## Ir
the RPA on the bulk modulus (on r2SCAN's orbitals) results
bulk modulus by the RPA: 360 GPa
experiment: bulk modulus = 360 GPa (fcc, powder, 298 K, XRD compression EoS fit)

## hexagonal Au₅Pd₃ (P-6m2, hexagonal)
the RPA on the bulk modulus (on r2SCAN's orbitals) results
bulk modulus by the RPA: 174 GPa

## rhombohedral Ga₂S₂Th₃ (R-3m, rhombohedral)
the RPA on the bulk modulus (on r2SCAN's orbitals) results
bulk modulus by the RPA: 119 GPa

## hexagonal C₂Re₂W (P6₃/mmc, hexagonal)
the RPA on the bulk modulus (on r2SCAN's orbitals) results
bulk modulus by the RPA: 404 GPa

## orthorhombic Hf₂Si (Fddd, orthorhombic)
the RPA on the bulk modulus (on r2SCAN's orbitals) results
bulk modulus by the RPA: 150 GPa

## monoclinic BeCuGaSe₃ (Cm, monoclinic)
the RPA on the bulk modulus (on r2SCAN's orbitals) results
bulk modulus by the RPA: 73 GPa

## hexagonal N₄Nb₃Ta (P-6, hexagonal)
the RPA on the bulk modulus (on r2SCAN's orbitals) results
bulk modulus by the RPA: 305 GPa

## hexagonal MoN₂Nb (P-6m2, hexagonal)
the RPA on the bulk modulus (on r2SCAN's orbitals) results
bulk modulus by the RPA: 342 GPa

## hexagonal C₅HfW₄ (P6₃/mmc, hexagonal)
the RPA on the bulk modulus (on r2SCAN's orbitals) results
bulk modulus by the RPA: 366 GPa

## orthorhombic Ag₂InZn (Cmcm, orthorhombic)
the RPA on the bulk modulus (on r2SCAN's orbitals) results
bulk modulus by the RPA: 87 GPa

## Tc2ZnSi3 (C2)
the RPA on the bulk modulus (on r2SCAN's orbitals) results
bulk modulus by the RPA: 207 GPa

## C14 CeOs₂ (P6₃/mmc, hexagonal)
the RPA on the bulk modulus (on r2SCAN's orbitals) results
bulk modulus by the RPA: 223 GPa

## YCuZn4 (P-6m2)
the RPA on the bulk modulus (on r2SCAN's orbitals) results
bulk modulus by the RPA: 93 GPa

## O-AlNbTi₂
the RPA on the bulk modulus (on r2SCAN's orbitals) results
bulk modulus by the RPA: 131 GPa

## monoclinic Cu₂MgSe₃SiTe (Cm, monoclinic)
the RPA on the bulk modulus (on r2SCAN's orbitals) results
bulk modulus by the RPA: 60 GPa

## Th2AsS (R-3m)
the RPA on the bulk modulus (on r2SCAN's orbitals) results
bulk modulus by the RPA: 122 GPa

## rhombohedral Cd₅S₄Se (R3m, rhombohedral)
the RPA on the bulk modulus (on r2SCAN's orbitals) results
bulk modulus by the RPA: 62 GPa

## L21 GaNi₂Ta
the RPA on the bulk modulus (on r2SCAN's orbitals) results
bulk modulus by the RPA: 201 GPa

## orthorhombic InPt₄Y (Cmmm, orthorhombic)
the RPA on the bulk modulus (on r2SCAN's orbitals) results
bulk modulus by the RPA: 177 GPa

## B1 CNb
the RPA on the bulk modulus (on r2SCAN's orbitals) results
bulk modulus by the RPA: 311 GPa
experiment: bulk modulus = 300 GPa (ultrasonic)

## rhombohedral As₃AuTh₄ (R-3m, rhombohedral)
the RPA on the bulk modulus (on r2SCAN's orbitals) results
bulk modulus by the RPA: 110 GPa